DFT results

According to DFT-HSE06, ZnBe2N2 in R3m has a computed minimum direct band gap of 3.63 eV and a calculated density of 4.54 g cm⁻³.
At the DFT-PBE level, LiMnCrF6 in C2/c, #15 shows a computed minimum direct band gap of 1.42 eV.